Within PET-OMat-S+D3(BJ) (machine-learned potential), Hg4TeSe2S (space group P-42m, no. 111) is found to have a formation energy of -0.14 eV/atom.